DFT results

Formula & Symmetry & System & Functional & Remark & Result \\
\hline
gas-phase dissociation dmamp⁺ (rearranged) → CH2NMe2⁺ + Me2CO & - & parent molecule: 1-dimethylamino-2-methyl-2-propoxyl radical & ωB97M-V//ωB97X-D3(BJ) & not checked against measurements & dissociation energy at 0 K 0.57 eV \\
pristine NiSi(010) (Pnma, b < a, c) & - & etch step CF4(g) → CF3 (on 1 Ni) + F (on 1 Si) (CF4 breaking its C-F bond), surface unit cell of 1.13 nm² & transition-state theory on r²SCAN+rVV10 & not checked against measurements; the surface is metastable, as it has a lower form & log10 of the rate of crossing the barrier in s⁻¹ (from the gas at 1 Torr, per free site, 25 °C) -13.9; log10 of the rate of crossing the barrier in s⁻¹ (from the gas at 1 Torr, per free site, 250 °C) -6.6; log10 of the rate of crossing the barrier in s⁻¹ (from the gas at 1 Torr, per free site, 600 °C) -2.5; log10 of the rate constant of crossing the barrier in s⁻¹ (from the adsorbed state, 25 °C) -6.7; log10 of the rate constant of crossing the barrier in s⁻¹ (from the adsorbed state, 250 °C) 1.5 \\
HfO2/SiO2 on Si(110) & - & Si dangling bond (backed by three Si, a centre of the Pb family) (charge -1; 0.4 Å into the Si from the Si/SiO2 interface at the channel's upper face; nearest its centre are Si at 0.0 Å, Si at 2.3 Å and Si at 2.3 Å) in a stack & PBEsol on HSE06 geometries & atoms' shifts narrowly missed their lab check; one small model of the interface & initial-state Si 2p binding-energy shift caused by the defect (one atom 0.0 Å from the defect's centre) -0.95 eV; initial-state Si 2p binding-energy shift caused by the defect (mean over 2 atoms 2.3 Å from the defect's centre) -0.44 eV; initial-state Si 2p binding-energy shift caused by the defect (one atom 2.4 Å from the defect's centre) -0.43 eV; initial-state O 1s binding-energy shift caused by the defect (one atom 3.2 Å from the defect's centre) -0.36 eV; initial-state O 1s binding-energy shift caused by the defect (one atom 3.4 Å from the defect's centre, the lower in value of 2 sorts there) -0.37 eV; initial-state O 1s binding-energy shift caused by the defect (one atom 3.4 Å from the defect's centre, the higher in value of 2 sorts there) -0.18 eV \\
amorphous RuO2 film on Ru(0001) bearing 3.8 OH/nm² (model of the native oxide on Ru) & - & MoF6 adsorbed, 1.57 nm² surface unit cell & transition-state theory on rev-vdW-DF2//r²SCAN+rVV10 & not checked against measurements; a structure isn't fully relaxed; its electronic state is in doubt; one patch of a glass that a learned potential made; the reference surface relaxed to a lower form & Arrhenius activation energy of molecular desorption (250 °C) 1.06 eV; log10 of the rate constant of molecular desorption in s⁻¹ (150 °C) 4.6; log10 of the rate constant of molecular desorption in s⁻¹ (250 °C) 7.0; log10 of the rate constant of molecular desorption in s⁻¹ (350 °C) 8.7; log10 of the rate constant of molecular desorption in s⁻¹ (450 °C) 9.8 \\
low-density amorphous InGaZnO4 (4.75 g/cm³) & - & Ga atom (bonded to 4 O; 2.39 Å from the defect) at interstitial H (charge -1; as a hydroxyl; nearest metals Ga at 2.4 Å, In at 2.5 Å, In at 2.6 Å, In at 2.8 Å and Ga at 3.0 Å) & DFT-r2SCAN & not checked against measurements; a learned potential made the glass; it may ionize in a larger cell; metals trap two of the electrons, and in HSE06 such forms are almost never as stable as charge +1; without the cell's charged background, about 0.2 eV higher per unit of positive charge; with the core hole its sign may differ & initial-state Ga 1s binding-energy shift (relative to its element's mean in the defect-free film) 0.17 eV; initial-state Ga 1s binding-energy shift (relative to the same atom without the defect) 0.01 eV \\
the aqueous cleavage of the Si-O bond of Si(OSiH3)2(CH3)-OSiH3 (a cluster model of a low-k organosilicate) by acetic acid & - & 3 further explicit waters, etchant at 1 mol/L, direct path with no adduct & B3LYP-D4/C-PCM & this method missed its lab check & Gibbs energy rise at 25 °C (between the two points that set ωB97M-V's barrier) 99.2 kJ/mol \\
breaking of the silicon–silicon bond in SiH2(SiH3)-SiH3 (a molecular model of silicon) by the F⁻ anion with the NH4⁺ cation in water & - & 3 more waters included explicitly, 1 mol dm⁻³ etchant with its components already associated, proceeds associatively & ωB97M-V/C-PCM//B3LYP-D4 & this method missed its lab check; the change with temperature is unreliable & log10 of the Eyring rate per bond in s⁻¹ (80 °C, 1 mol/L of preassociated etchant) -4.1 \\
N2H4* dissociation to 2 NH2* on the Mo(110) surface covered with 12.5 NH per nm² & - & 1.12 nm² surface supercell & harmonic transition-state theory on RPBE//rev-vdW-DF2 & the barrier may be too high, as the path starts above the reactants' lowest state; the reactant is unbound in this method, so this means little & log10 of the forward rate constant in s⁻¹ (200 °C) -1.4; log10 of the forward rate constant in s⁻¹ (300 °C) 1.1; log10 of the forward rate constant in s⁻¹ (400 °C) 2.8 \\
α-Al2O3 & R-3c & P on Al's site, charge -3, spin 1/2, about C1 symmetry, nucleus: Al with 3 O at 1.79 Å, 2.31 Å from the atom with the most spin & PBEsol on HSE06 geometries & this charge is never the stable one & quadrupole coupling eQVzz/h of ²⁷Al 5.38 MHz; net spin on the atom (in its Voronoi cell) 0.000 electrons \\
ZrSiO4 glass & - & reaction Zr-O + H2O → Zr-OH + H-O of one molecule with one Zr-O bond, average of 3 typical bonds & r²SCAN on r²SCAN+rVV10 geometries & the same calculation in r2SCAN+rVV10 missed its lab check on reaction energies; a learned potential made the glass; the search is unsure in glasses with a metal; at some sites the attacked bond doesn't fully break; at some sites it includes a lasting rearrangement of the glass & reaction energy (from the free gas and the empty glass, negative if favourable) 0.79 eV \\
clean Si(001)-2×1, with one As atom just under the site & - & reaction GeH4(g) → GeH3* + H* (dissociative adsorption) at the two atoms of one dimer (bare Si and bare Si), 2.36 nm² cell & transition-state theory on HSE06-D3(BJ)//r²SCAN+rVV10 & r2SCAN+rVV10 missed its lab check on barriers; its electronic state is in doubt & log10 of the rate constant of crossing the barrier in s⁻¹ (from the adsorbed state, 800 °C) 10.2; log10 of the rate constant of crossing the barrier in s⁻¹ (from the adsorbed state, 1000 °C) 10.6 \\
Si(100)(2×1)-F, one F atop each dimer atom & - & etch step (*Ge)(*Si)SiF2 + F(g) → (*Si)SiF3 + *Ge• (F• breaking the Si-Ge back bond, from the Si side; once the site has reacted with 1 F2; Ge in place of one of the site's Si neighbours), surface unit cell of 1.18 nm² & r²SCAN+rVV10 & the path was followed in a higher electronic state & length of the new Si-F bond in the product 1.58 Å \\
a Si dangling bond (backed by two Si and one Ge) near the interface of HfO2/SiO2 on Si0.75Ge0.25(001) strained to Si & - & 0.4 Å into the Si0.75Ge0.25 from interface 1, the upper (001) face of Si0.75Ge0.25 against SiO2, total charge +1, reaction: Si-H → bare Si + H in a nearby bond & DFT-HSE06 & one path at one site in one model; the products have a lower arrangement; this method missed its lab check & reverse barrier 0.58 eV \\
dissociation of cyclo[CH(SiI3)CHCHCHCH]* into cyclo[CH(SiI2)CHCHCHCH]* and I* on the Si-terminated IrSi(011) surface (axes b < a < c) & - & - & r²SCAN+rVV10//rev-vdW-DF2 & the same calculation in rev-vdW-DF2 missed its lab check & activation barrier from the adsorbed reactant 0.94 eV; energy of the transition state relative to the gas-phase reactant -1.41 eV \\
L12 ZrRh3 & - & - & r²SCAN + Boltzmann transport with electron-phonon scattering & this method missed its lab check on Hall coefficients for a constant mean free path & ordinary weak-field Hall coefficient at 295 K (negative if electron-like) 2.38 ×10⁻¹⁰ m³/C; phonon-limited Hall mobility at 295 K 20 cm²/(V s) \\
clean ruthenium (0001) surface & - & reaction [C4H6O]H* + RuO4 → [C4H6O]ORuO2(OH)* at a full inhibitor layer of butanal (bound by butanal → C4H7O* + ½ H2; 3.8 per nm²), supercell area 1.57 nm², p_gas = 10 Pa & transition-state theory on optB88-vdW//r²SCAN+rVV10 & not checked against measurements; its electronic state is in doubt; with estimated vibrations & log10 of the reverse rate constant in s⁻¹ (250 °C) -2.5; log10 of the reaction probability per collision (250 °C) -0.2 \\
amorphous phase of In-Ga-Zn-O with 5:1:6 cation stoichiometry & - & O atom (neighbours Zn at 1.97 Å (which has 3 O), In at 2.12 Å (5 O), Zn at 2.14 Å (5 O), Zn at 2.14 Å (4 O); 2.59 Å from the defect) at interstitial H (charge 0; as H on metal; nearest metals Zn at 1.7 Å, Zn at 1.7 Å, In at 3.0 Å, Ga at 3.3 Å and Zn at 3.7 Å) & HSE06 on r²SCAN geometries & a learned potential made the glass; the structure isn't a minimum in HSE06; this form is never the stable one in HSE06 & net s spin on the atom (in its PAW sphere) 0.005 electrons; net p spin on the atom (in its PAW sphere) 0.148 electrons \\
gas-phase reaction TeMe(NEtMe) → TeMe + NEtMe & - & - & ωB97M(2)//PBE0-D3(BJ) & not checked against measurements; spin-orbit coupling is treated only roughly & bond dissociation enthalpy at 298 K 177.5 kJ/mol \\
bcc W(110) / FeB-type TiSi(010) junction & - & stacking from bottom to top, 9:2 coincidence cell, strain ≤ 2.5%, close-packed rows rotated by 4° from one crystal to the next & LAK + Landauer transport & the same calculation in r2SCAN missed its lab check on sharp joins of pure metals; an idealized interface & specific resistance 5.90 fΩ m²; mean electron reflection probability (incident from the lower W) 83.3 %; mean electron reflection probability (incident from the upper TiSi) 54.5 %; Landauer conductance per area 0.1167 ×10¹⁵ S/m² \\
t-Hf0.5Zr0.5O2 (space group P42/nmc) co-doped with 6.25% La and 6.25% Sc on cation sites plus 3.12% compensating V_O per O site & - & fully relaxed, single Hf14Zr14La2Sc2O62 SQS & DFT-HSE06 & the same calculation in r2SCAN+rVV10 missed its lab check; the tetragonal cell is distorted, and is tetragonal only on average & mean static permittivity (at fixed strain) 31.7; lowest principal static permittivity (at fixed strain) 22.3; middle principal static permittivity (at fixed strain) 33.1; highest principal static permittivity (at fixed strain) 39.6 \\
wurtzite gallium mononitride & - & substitutional Rh impurity at the Ga site, net spin moment: 2 μB for charge 0, 3 μB for charge -1 & HISS & - & mass-weighted displacement ΔQ between the charge states (0/-1) 1.45 amu^½ Å; largest displacement of an atom between the charge states (0/-1) 0.21 Å \\
LiRh3 & Imm2 & r2SCAN structure, axes a < c < b & DFT-r2SCAN & - & ballistic conductance per area (across the (001) plane) 1.04 ×10¹⁵ S/m²; ballistic conductance per area (across the (100) plane) 1.39 ×10¹⁵ S/m²; ballistic conductance per area (across the (010) plane) 0.793 ×10¹⁵ S/m²; ballistic conductance per area (across the (110) plane) 1.38 ×10¹⁵ S/m²; ballistic conductance per area (across the (101) plane) 1.32 ×10¹⁵ S/m²; ballistic conductance per area (across the (011) plane) 1.03 ×10¹⁵ S/m² \\
solid Sc(C5HMe4)2(allyl) (C5HMe4 has SMILES Cc1c(C)c(C)[cH-]c1C) & - & molecular solid, space group: P21/c, formula units per primitive cell: 4 & PBE0-D4//rev-vdW-DF2 & the same calculation in rev-vdW-DF2 missed its lab check on differences between like compounds & static sublimation energy (no vibrations) 104.8 kJ/mol; sublimation enthalpy at 298 K (estimated as the static energy minus 2RT) 99.9 kJ/mol; D4 dispersion part of the static sublimation energy 122.3 kJ/mol \\
gas-phase dissociative ionization e⁻ + HfCl2(OiPr) → HfCl2⁺ + OiPr + 2 e⁻ & - & - & ωB97M-V//ωB97X-D3(BJ) & not checked against measurements & thermochemical threshold energy at 0 K 12.85 eV \\
the gas-phase reaction cyclo[CH2CHCHCH2CHCHCHCH] → cyclo[CH2CHCHCHCHCHCHCH] + H & - & - & rev-vdW-DF2//PBE0-D3(BJ) & - & reaction enthalpy at 298 K 290.3 kJ/mol \\
Ge (Fd-3m) doped with 1.56 at.% substitutional In (6.8×10²⁰ cm⁻³) & - & periodic charge-neutral doping, pristine r2SCAN lattice constants, SOC not included, using the L-valley conduction band edge & HSE06 on r²SCAN geometries & not checked against measurements; the band edge that is followed isn't the host's outermost in this method & calculated band gap of the undoped host 0.734 eV \\
wz-Al0.67Sc0.33N with a cation-site La concentration of 16.7% & - & (0001)-oriented film at +2% biaxial strain, single Al24Sc16La8N48 special quasirandom structure, lowest unconstrained polarization-switching path found for 48 formula units & r²SCAN+rVV10 & - & volume per cation site (at the transition state) 26.62 Å³; c/a ratio (at the transition state) 1.452; calculated band gap (at the transition state) 2.54 eV \\
gaseous ZrF3⁻ & - & singlet, anion of: zirconium trifluoride & ωB97X-D3(BJ) & - & zero-point energy 0.131 eV \\
bixbyite diindium trioxide & Ia-3 & substitutional Al impurity at the In site, In site surrounded by 6 O atoms averaging 2.19 Å away, m_tot(q = +1) = 1 μB, m_tot(q = 0) = 0 μB, q = 0 not in its ground-state configuration & DD-r²SCAN & - & transition level above valence band (+1/0) 1.08 eV; transition level below conduction band (+1/0) 2.44 eV \\
gas-phase dissociation SiH3(StBu)⁺ → SiH3 + StBu⁺ (rearranged) & - & - & ωB97M-V//ωB97X-D3(BJ) & not checked against measurements & dissociation energy at 0 K 1.33 eV \\
β-Si3N4(0001) with 6.0 NH2 and 6.0 NH per nm² & - & band of the N-H stretch of hydrogen-bonded NH2 bonded to Hf and Si (one mode per cell) at the reacting site after the step N-H* + Hf(OMe)4 → N-Hf(OMe)3* + MeOH, 1.5 nm² cell & r²SCAN+rVV10 & not checked against measurements; the product may have lower forms & infrared intensity (per cell, field normal to the surface) 29 km/mol \\
the gas-phase reaction BMe(NMe2)2 → BMe(NMe2) + NMe2 & - & - & ωB97M-V//PBE0-D3(BJ) & not checked against measurements & bond dissociation enthalpy at 298 K 460.0 kJ/mol; Gibbs energy of reaction at 298 K and 1 bar 400 kJ/mol; Gibbs energy of reaction at 500 K and 1 bar 360 kJ/mol; Gibbs energy of reaction at 700 K and 1 bar 321 kJ/mol \\